Calculated properties

Compound; System; Method; Remark; O 1s core-level binding energy (CLBE, from the surface's pre-adsorption vacuum level, aligned to one measured peak) [eV]; O 1s relative binding energy (substrate line set to zero) [eV]; O 1s core-level shift excluding final-state screening, relative to the same line of the substrate [eV]; Final-state contribution to the O 1s core-level shift relative to the substrate peak [eV]
Al₂O₃(0001) (α phase, hydroxylated, terminal OH: 5.1 nm⁻², bridging OH: 5.1 nm⁻²); O atom (bonded to C, and to Al of the surface) of intact adsorbed acetic acid, surface coverage 0.73 nm⁻²; r2SCAN ΔSCF on r2SCAN+rVV10 geometries; a bond of the surface opens; 539.35; 2.82; 2.25; 0.57